Computed values

## ordered AlTa₀.₅Nb₀.₅O₄ in Cm
DFT-LDA results
remark: doubtful: it includes the strain energy of another functional's geometry
mixing energy relative to AlTaO₄ and AlNbO₄ in the Cmc21 structure: 0.600 meV atom⁻¹